Calculated properties

[SCAN+rVV10] Ti2TaCu6 (space group P6/mmm), at 4.5 GPa: computed band gap = 0.00 eV
[PBEsol] FeZn2Al6 (space group #189), -1% equibiaxial strain in (0001): computed band gap = 0.00 eV